DFT results

Crystal  Symmetry  Case  experimental value  Theory  Remark  Result
CdHCl3  P21/m  -  -  HSE06  -  calculated E_g 5.0 eV
PrPt3Cu2  P6/mmm, no. 191  -  -  RPBE  −0.47 eV on another face  oxygen adsorption energy calculated with the RPBE functional 0.04 eV
MgAl2GeN4  Pmn2_1, no. 31  neutral nitrogen vacancy  -  r²SCAN  -  change in net spin moment caused by a single vacancy 1 μB
barium magnesium tetrafluoride  Cmc2_1, no. 36  -  bulk modulus = 60.65 GPa (orthorhombic, 293 K, adiabatic, Hill average of measured single-crystal constants, ultrasonic pulse)  r²SCAN  -  compression modulus 61 GPa
B2 YIn  -  -  -  r2SCAN+rVV10  -  modulus of elasticity in shear 25 GPa; Young modulus 65 GPa
lithium calcium orthosilicate  Pmn2_1, no. 31  -  -  HSE06  -  calculated E_g 6.9 eV
cubic strontium titanium oxide  -  -  -  r²SCAN  -  energy of the next band above the CBM at the same k-point, relative to the CBM 0.00 eV; minimum energy spacing between the highest and second-highest valence bands near the band edge 0.00 eV; minimum eigenvalue of the hole effective-mass tensor 1.84 m_0; hole effective mass in the heaviest direction 1.84 m_0; energy separation between the VBM and the opposite-spin valence band edge 0.00 eV; energy separation to the next band at the valence band maximum 0.00 eV
CoNi3Si4  P2_1/m, no. 11  nitrogen interstitial defect  -  r²SCAN  -  E_b of one added N atom -1.66 eV; volume change on inserting one N atom 8.5 Å^3; Δμ_tot of the cell upon incorporation of a single N atom 0.00 μB
Sr2PdZn  R3m, no. 160  -  -  r²SCAN  -  calculated E_g 0.0 eV
Ta6Nb5Rh  Immm, no. 71  -  -  r²SCAN  -  E_surf for the lowest-energy termination of the most easily formed face 2.17 J m⁻²; work function ϕ of the energetically favoured termination of the easiest-to-form crystal face 4.62 eV
CdZnSi2P4  I-4  -  -  HSE06  -  calculated smallest direct band-gap energy E_g,dir 2.13 eV; calculated SOC-corrected band gap 2.12 eV
Hf7N8  P-1  -  -  r2SCAN+rVV10  -  elongation of the Wulff polyhedron 1.02; Wulff shape flatness 1.04; fractional area of the dominant set of symmetry-equivalent faces on the Wulff polyhedron 29 %; weighted surface energy of the Wulff shape 1.93 J m⁻²; formation energy at a particle size of 5 nm -1.778 eV atom⁻¹; sphericity of the Wulff shape 0.84